Calculated properties

1. Mg2ScHg intermetallic (I4/mmm): HSE06 hybrid DFT (remark: doubtful: it includes the strain energy of another functional's geometry) formation energy -0.26 eV per atom
2. hafnium nickel germanide HfNiGe (P2_1/m): PET-OMat-S (machine-learned potential) elastic Debye temperature 340.2 K
3. Sc3PtCu2 (P4/mmm): MACE-MPA-0 (machine-learned potential) bulk modulus 95 GPa
4. ordered Cd0.5Hg0.5S0.5Te0.5 (P3m1), under biaxial strain of +1.5% in the (11-20) plane: DFT (PBEsol) lowest optical phonon at the zone centre (negative if imaginary) 25.51 cm⁻¹
5. Y3Hg4Al2 intermetallic (C2/m): DFT (PBEsol) lowest optical phonon at the zone centre (negative if imaginary) 33.56 cm⁻¹
6. Au4Cu3Li intermetallic (I4/mmm): DFT (PBEsol) formation energy -0.18 eV per atom
7. CoPtNi3Al5 intermetallic (I4mm), under biaxial strain of -3% in the (001) plane: DFT (PBEsol) density of states within about 0.4 eV of the Fermi level 0.465 states/eV per atom, energy relative to the unstrained cell 9.896 meV/atom, mean in-plane stress, positive in tension -4.276 GPa
8. barium aluminum zirconium oxide BaAl2Zr2O8 (P-3): DFT (PBEsol) formation energy -3.15 eV per atom
9. C6H4S4 (P21/c), at 6 GPa: DD-RSH-CAM calculated smallest direct gap 2.092 eV
10. ordered K0.5Na0.5TaO3 (Amm2), under biaxial strain of +1.5% in the (001) plane: DFT (PBEsol) longest distance from K to its first shell of neighbours 2.858 Å, strain normal to the (001) plane -1.049 %
11. half-Heusler TbPtBi: BEEF-vdW density of states within about 0.2 eV of the Fermi level 2.176 states/eV per atom, mean Fermi velocity 0.476 10⁵ m/s, spin polarisation near the Fermi level -93.25 %, largest spin moment on one atom 5.679 μB
12. Ga2CS (P-4m2), lattice parameters set to Al2CS values: AM05 (remark: doubtful: the gap is so narrow that the bands may be inverted) electron effective mass 0.28 electron masses
13. Mg4Hg3S6Se (R3m): DFT (PBEsol) calculated band gap 0.56 eV
14. C3H9ISn (P2_1/m): r2SCAN+D3(BJ) lattice constant a 6.655 Å, density 2.549 g/cm³, mean distance to the nearest neighbour 1.285 Å, β of the conventional cell 93.81 °, shortest distance from I to its first shell of neighbours 2.789 Å
15. yttrium arsenide YAs (Pm-3m), lattice parameters set to YSb values: DFT-LDA (remark: doubtful) mean Fermi velocity 3.656 10⁵ m/s
16. K2PbCd2Te4 (C2/m): MACE-MPA-0+D3(BJ) (machine-learned potential) formation energy -0.64 eV per atom